{"compound": "orthorhombic SiC", "space_group": "Cmmm, orthorhombic", "system": "8 GPa", "method": "r2SCAN+D3(BJ)", "distance from C to its farthest first-shell neighbor [angstrom]": 1.364, "(V − V_0)/V_0 [%]": -6.494}